Simulation summary

NiCu2 in C2/m, (100) surface, 11.4 Å film
functional: LDA
electron work function: 4.38 eV

CoNiCu in P3m1, (11-20) surface, 5.0 Å film
functional: PBE
electron work function: 4.40 eV

WMoSi4 in Cmme, (110) surface, 5.9 Å film
functional: PBEsol
electron work function: 4.92 eV

Ta3CN2 in Imm2, (010) surface, 9.0 Å film
functional: r2SCAN
electron work function: 4.71 eV

Ti₅C₂N₃(100) slab in C2/m, slab thickness = 8.7 Å
functional: PBE
electron work function: 4.14 eV

MoO₃ (molybdenum trioxide), P replacing O (site 1 of 3) in a sheet, 16.7% P substitution
functional: SCAN
remark: doubtful
electron work function: 7.55 eV

C40 vanadium disilicide(0001) slab in P6₄22, slab thickness = 6.4 Å
functional: PBE
electron work function: 4.12 eV
experiment: VSi2 (P6222): work function 3.2 eV (298 K)

tetragonal tungsten disilicide(001) slab in I4/mmm, slab thickness = 15.6 Å
functional: PBE
electron work function: 4.51 eV
experiment: WSi2 (I4/mmm): work function 4.7 eV (300 K)

AlB2-type molybdenum diboride(112̄0) slab, slab thickness = 10.6 Å
functional: rev-vdW-DF2
electron work function: 5.47 eV

AlCo(112̄0) slab in P6̄m2, slab thickness = 8.1 Å
functional: PBEsol
electron work function: 4.19 eV

PtAs₂ (platinum diarsenide) in C2/m, (001) face, slab thickness = 22.1 Å
functional: PBEsol
electron work function: 4.73 eV

AuNiSb₂(112̄0) slab in P3̄m1, slab thickness = 6.3 Å
functional: PBE
electron work function: 4.65 eV

MgAlB₄(100) slab in Immm, slab thickness = 7.6 Å
functional: LDA
electron work function: 4.96 eV

Sc2Pt3Si2 in Pbam, (010) surface, 13.1 Å film
functional: vdW-DF-cx
electron work function: 3.48 eV

In (indium) in Im3̄m, (001) face, slab thickness = 5.7 Å
functional: PBE
electron work function: 4.00 eV
experiment: In (I4/mmm): work function 4.09 eV (polycrystal, photoelectric effect)

CoCrSi₂(001) slab in P2₁, slab thickness = 9.0 Å
functional: PBEsol
electron work function: 4.02 eV

Zr₃Cd, (111)-oriented film, approximately 8 Å thick, with Tl on the outermost Cd sites
functional: PBEsol
electron work function: 4.06 eV

ScV₂N₂Br(112̄0) slab in P6̄m2, slab thickness = 4.7 Å
functional: PBE
electron work function: 3.33 eV

fcc cobalt(111) slab, slab thickness = 6.0 Å
functional: PBEsol
electron work function: 5.17 eV
experiment: Co (fcc, Fm-3m): work function 5 eV

rammelsbergite (nickel diarsenide) in Pnnm, (100) face, slab thickness = 11.8 Å
functional: PBEsol
electron work function: 4.79 eV

Ti4CrFe2Ni in R3m, (11-20) surface, 4.2 Å film
functional: r2SCAN+rVV10
remark: doubtful
electron work function: 4.31 eV

TiSi (titanium monosilicide), (100)-oriented film, approximately 11 Å thick, with Hf on the outermost Ti sites
functional: PBEsol
electron work function: 3.61 eV

Mn₂Sb (dimanganese antimonide) in P4/nmm, (100) face, slab thickness = 3.9 Å
functional: LDA
remark: not the ground state
electron work function: 4.29 eV

BeGeAs₂(112̄0) slab in R3m, slab thickness = 5.8 Å
functional: PBE
electron work function: 5.28 eV

Ir₂AlSi₂(101̄0) slab in P3̄m1, slab thickness = 3.6 Å
functional: PBEsol
electron work function: 4.97 eV

NiZnSn8 in C222, (100) surface, 6.5 Å film
functional: PBEsol
electron work function: 4.03 eV

TaMoS₄ in C2/m, two-dimensional crystal, 1-layer
functional: PBE+D3(BJ)
electron work function: 5.92 eV

MnP-type nickel germanide(010) slab, slab thickness = 3.5 Å
functional: revPBE
electron work function: 4.71 eV

Ni₂GeSi(010) slab in Pmc2₁, slab thickness = 16.8 Å
functional: PBEsol
electron work function: 4.19 eV

RhPd₂(100) slab in C2/m, slab thickness = 13.5 Å
functional: PBE
electron work function: 5.24 eV

Ge₄P₂BrCl, Te replacing Cl in a sheet, sublattice concentration 1/4
functional: PBEsol
remark: doubtful
electron work function: 5.34 eV

Ru₂PtNi(112̄0) slab in P3m1, slab thickness = 8.1 Å
functional: PBEsol
electron work function: 4.84 eV